Computed values

Calculations on a gain peak (mostly the C-H stretch of CH3 bonded to N; the lower in wavenumber of 2 such) in the infrared difference spectrum (after less before, reacting groups only, field normal to the surface, 20 cm-1 line width) of the step Ge-H* + Hf(NEtMe)4 → Ge-NEtMe* + HfH(NEtMe)3 on Ge(100)-(2×1) with the dangling bond of each dimer atom saturated by H (lateral cell size 1.3 nm²) with r2SCAN+rVV10 (remark: not checked against measurements; the product may have lower forms) yield an IR intensity gain per cell, expressed as a single line of equal peak height of 10 km/mol.

Calculations on a gain peak (mostly the Si-H stretch of SiH3 bonded to Si; the lower in wavenumber of 2 such) in the infrared difference spectrum (after less before, reacting groups only, field normal to the surface, 20 cm-1 line width) of the step SiH3CH3(g) → SiH3* + CH3* (at two bonded surface atoms (bare Si and bare Si)) on otherwise H-covered Si(110) (1.3 nm² cell) with r2SCAN+rVV10 (remark: not checked against measurements; the product may have lower forms) yield an IR intensity gain per cell, expressed as a single line of equal peak height of 30 km/mol.